{"compound": "SrPdO₃", "space_group": "P6₃mc, #186", "method": "r2SCAN meta-GGA", "shortest Pd–O bond length [angstrom]": 1.99, "shortest Sr–O bond length [angstrom]": 2.58}
{"compound": "Tl₃Pu₃HfTe₈", "space_group": "R3̄m, #166", "method": "r2SCAN+rVV10", "shortest Hf–Te bond length [angstrom]": 2.92, "shortest Pu–Te bond length [angstrom]": 3.12, "shortest Tl–Te bond length [angstrom]": 3.41}
{"compound": "Sr₃Pt₂Ga₄", "space_group": "C2/m, #12", "method": "r2SCAN meta-GGA", "shortest Pt–Ga bond length [angstrom]": 2.50, "shortest Sr–Ga bond length [angstrom]": 3.26}
{"compound": "FeCo4Ir", "space_group": "P4/mmm", "method": "r2SCAN meta-GGA", "nearest-neighbour Co–Co distance [angstrom]": 2.44, "shortest Fe–Co bond length [angstrom]": 2.46, "shortest Co–Ir bond length [angstrom]": 2.57}
{"compound": "Ni2In-type strontium hydride", "method": "r2SCAN meta-GGA", "shortest Sr–H bond length [angstrom]": 2.37}
{"compound": "Sn", "space_group": "I4/m", "method": "r2SCAN meta-GGA", "nearest-neighbour Sn–Sn distance [angstrom]": 3.02}
{"compound": "Ca₃Mg₂Pd₃", "space_group": "P6₃/mcm, #193", "method": "r2SCAN meta-GGA", "shortest Ca–Pd bond length [angstrom]": 2.77, "nearest-neighbour Mg–Mg distance [angstrom]": 2.92}
{"compound": "ZnTiSn(PO₄)₃", "space_group": "R3c, #161", "method": "r2SCAN+U", "shortest P–O bond length [angstrom]": 1.50, "shortest Ti–O bond length [angstrom]": 1.98, "shortest Sn–O bond length [angstrom]": 1.99, "shortest Zn–O bond length [angstrom]": 2.13}
{"compound": "ZrFe3Ge2", "space_group": "P63/mmc", "method": "r2SCAN meta-GGA", "shortest Fe–Ge bond length [angstrom]": 2.38, "nearest-neighbour Fe–Fe distance [angstrom]": 2.50, "shortest Zr–Ge bond length [angstrom]": 2.82}
{"compound": "YPd₄Ga₂", "space_group": "P4₂/mnm, #136", "method": "r2SCAN meta-GGA", "shortest Pd–Ga bond length [angstrom]": 2.49, "shortest Y–Ga bond length [angstrom]": 3.06}
{"compound": "Ag3SbI2F6", "space_group": "C2/m", "method": "r2SCAN meta-GGA", "shortest Sb–F bond length [angstrom]": 1.90, "shortest Ag–I bond length [angstrom]": 2.71}
{"compound": "K₃LaAc₂Te₆", "space_group": "C2/m, #12", "method": "r2SCAN+rVV10", "shortest La–Te bond length [angstrom]": 3.25, "shortest Ac–Te bond length [angstrom]": 3.32, "shortest K–Te bond length [angstrom]": 3.52}
{"compound": "BaMg2InGa", "space_group": "I4mm", "method": "r2SCAN meta-GGA", "shortest In–Ga bond length [angstrom]": 2.74, "shortest Mg–Ga bond length [angstrom]": 2.84, "shortest Ba–In bond length [angstrom]": 3.66}
{"compound": "Ni₂PdPtGe₂", "space_group": "P4mm, #99", "method": "r2SCAN meta-GGA", "shortest Ni–Ge bond length [angstrom]": 2.36, "shortest Pd–Ge bond length [angstrom]": 2.43, "shortest Pt–Ge bond length [angstrom]": 2.45}
{"compound": "MgAl₅", "space_group": "Amm2, #38", "method": "r2SCAN meta-GGA", "nearest-neighbour Al–Al distance [angstrom]": 2.78, "nearest-neighbour Mg–Mg distance [angstrom]": 2.86}
{"compound": "BaLa₂Mg₂In₂", "space_group": "R3̄m, #166", "method": "r2SCAN meta-GGA", "shortest Mg–In bond length [angstrom]": 2.95, "shortest La–Mg bond length [angstrom]": 3.31, "shortest Ba–In bond length [angstrom]": 3.86}
{"compound": "C14H18N3OP", "space_group": "Cmc21", "method": "r2SCAN+rVV10", "shortest H–N bond length [angstrom]": 1.02, "shortest C–H bond length [angstrom]": 1.08, "nearest-neighbour C–C distance [angstrom]": 1.39, "shortest C–N bond length [angstrom]": 1.40, "shortest P–O bond length [angstrom]": 1.49}
{"compound": "La3In4Al2", "space_group": "C2/m", "method": "r2SCAN meta-GGA", "shortest In–Al bond length [angstrom]": 2.76, "shortest La–In bond length [angstrom]": 3.31}
{"compound": "Ag3Te2Cl2", "space_group": "C2/m", "method": "r2SCAN+rVV10", "shortest Ag–Cl bond length [angstrom]": 2.68, "nearest-neighbour Te–Te distance [angstrom]": 2.72}
{"compound": "C₁₀H₁₈N₂O₆", "space_group": "P2₁, #4", "method": "r2SCAN+rVV10", "shortest H–N bond length [angstrom]": 1.03, "shortest H–O bond length [angstrom]": 1.07, "shortest C–H bond length [angstrom]": 1.08, "shortest C–O bond length [angstrom]": 1.23}
{"compound": "Rb₃Ac₂ScS₆", "space_group": "C2/m, #12", "method": "r2SCAN+rVV10", "shortest Sc–S bond length [angstrom]": 2.68, "shortest Ac–S bond length [angstrom]": 2.98, "shortest Rb–S bond length [angstrom]": 3.28}
{"compound": "CsKV2Cl8", "space_group": "R-3", "method": "r2SCAN+U+rVV10", "shortest V–Cl bond length [angstrom]": 2.23, "shortest K–Cl bond length [angstrom]": 3.12, "shortest Cs–Cl bond length [angstrom]": 3.58}
{"compound": "Na3WF8", "space_group": "C2/c", "method": "r2SCAN+U", "shortest W–F bond length [angstrom]": 1.98, "shortest Na–F bond length [angstrom]": 2.22}
{"compound": "Co3SnB", "space_group": "Pm-3m", "method": "r2SCAN meta-GGA", "shortest Co–B bond length [angstrom]": 1.93, "shortest Co–Sn bond length [angstrom]": 2.73}
{"compound": "K₄MnRu₄(CO₃)₈·8H₂O", "space_group": "P1̄, #2", "method": "r2SCAN+U+rVV10", "shortest H–O bond length [angstrom]": 0.97, "shortest C–O bond length [angstrom]": 1.25, "shortest Ru–O bond length [angstrom]": 2.02, "shortest Mn–O bond length [angstrom]": 2.15, "shortest K–O bond length [angstrom]": 2.64}
{"compound": "Rb3KNa2Br6", "space_group": "C2/m", "method": "r2SCAN+rVV10", "shortest Na–Br bond length [angstrom]": 3.01, "shortest K–Br bond length [angstrom]": 3.20, "shortest Rb–Br bond length [angstrom]": 3.31}
{"compound": "PbPu(AsO4)2", "space_group": "C2/m", "method": "r2SCAN meta-GGA", "shortest As–O bond length [angstrom]": 1.65, "shortest Pu–O bond length [angstrom]": 2.17, "shortest Pb–O bond length [angstrom]": 2.52}
{"compound": "RbIn2PuBr6", "space_group": "P1", "method": "r2SCAN+rVV10", "shortest Pu–Br bond length [angstrom]": 2.86, "shortest In–Br bond length [angstrom]": 3.13, "shortest Rb–Br bond length [angstrom]": 3.29}
{"compound": "HfOsGe", "space_group": "P6̄2m, #189", "method": "r2SCAN meta-GGA", "shortest Os–Ge bond length [angstrom]": 2.51, "shortest Hf–Ge bond length [angstrom]": 2.76}
{"compound": "WMo₂Mn₅B₂", "space_group": "P4/mbm, #127", "method": "r2SCAN meta-GGA", "shortest Mn–B bond length [angstrom]": 2.12, "shortest W–Mn bond length [angstrom]": 2.51, "shortest Mo–B bond length [angstrom]": 2.53}
{"compound": "Nd₂Mo₄O₁₅", "space_group": "P1̄, #2", "method": "r2SCAN meta-GGA", "shortest Mo–O bond length [angstrom]": 1.72, "shortest Nd–O bond length [angstrom]": 2.35}
{"compound": "Fe₂AuCl₆", "space_group": "C2, #5", "method": "r2SCAN+U+rVV10", "shortest Fe–Cl bond length [angstrom]": 2.15, "shortest Au–Cl bond length [angstrom]": 2.29}